{"compound": "CH2 adsorbed on the (0001) surface of ruthenium precovered with 0.6 p-cymene per nm²", "system": "1.59 nm² cell, cymene: p-cymene", "method": "r²SCAN+rVV10//rev-vdW-DF2", "remark": "the same calculation in rev-vdW-DF2 missed its lab check on clean surfaces; the clean surface's cell may differ in width", "change in adsorption energy relative to the clean surface (positive = weaker binding) [eV]": 0.08}
{"compound": "atomic H adsorbed on Ni/Si-terminated NiSi(111) precovered with 1.9 (EtCp) per nm²", "system": "1.54 nm² cell", "method": "rev-vdW-DF2", "remark": "this method missed its lab check on clean surfaces; the clean surface's cell may differ in width", "change in adsorption energy relative to the clean surface (positive = weaker binding) [eV]": 0.01}
{"compound": "HCO adsorbed on the Rh(211) surface with 1.7 preadsorbed EtCp ligands per nm²", "system": "1.78 nm² cell", "method": "rev-vdW-DF2", "remark": "this method missed its lab check on clean surfaces; the clean surface's cell may differ in width", "change in adsorption energy relative to the clean surface (positive = weaker binding) [eV]": -0.02}
{"compound": "Al(CH3)2* on Al/Ni-terminated NiAl(110) bearing 2.4 pre-adsorbed 1-dimethylamino-2-propoxide (dmap) ligands per nm²", "system": "1.64 nm² cell, dmap: 1-dimethylamino-2-propoxide", "method": "r²SCAN+rVV10//rev-vdW-DF2", "remark": "the same calculation in rev-vdW-DF2 missed its lab check on clean surfaces; the layer rearranges into a higher form than its reference, and a lower one may exist; the layer has a lower arrangement that the search missed; the clean surface's cell may differ in width", "change in adsorption energy relative to the clean surface (positive = weaker binding) [eV]": 0.11}
{"compound": "Co(PF3)4 on Co/Si-terminated CoSi(100) with 5.1 preadsorbed P atoms/nm²", "system": "1.56 nm² cell", "method": "rev-vdW-DF2", "remark": "this method missed its lab check on clean surfaces; the surface itself rearranges; an adsorbed state may be short-lived; it binds differently on the clean surface", "change in adsorption energy relative to the clean surface (positive = weaker binding) [eV]": 0.67}
{"compound": "NH2NH* on C6H6-precovered Mo(110), 1.7 C6H6 nm⁻²", "system": "1.75 nm² cell", "method": "rev-vdW-DF2", "remark": "this method missed its lab check on clean surfaces; the clean surface's cell may differ in width", "change in adsorption energy relative to the clean surface (positive = weaker binding) [eV]": 0.30}
{"compound": "CHOH* on hfac-precovered Ir(111) (1.9 hfac/nm²)", "system": "1.61 nm² cell, hfac: hexafluoroacetylacetonate", "method": "rev-vdW-DF2", "remark": "this method missed its lab check on clean surfaces; the clean surface's cell may differ in width", "change in adsorption energy relative to the clean surface (positive = weaker binding) [eV]": -0.06}
{"compound": "SiH3Cl adsorbed on Ru/Si-terminated CsCl-type RuSi(110) precovered with 13.4 O per nm²", "system": "0.97 nm² cell", "method": "RPBE//rev-vdW-DF2", "remark": "the same calculation in rev-vdW-DF2 missed its lab check on clean surfaces; the surface itself rearranges; the layer rearranges into a lower form than its reference; it may split as it lands; an adsorbed state may be short-lived; the layer has a lower arrangement that the search missed; may include a further rebuilding of the surface; it binds differently on the clean surface", "change in adsorption energy relative to the clean surface (positive = weaker binding) [eV]": 1.09}